BEEF-vdW predicts that a (110) film of NbMo (about 9 Å thick) has a density of states within about 0.2 eV of the Fermi level of 0.930 states/eV per atom.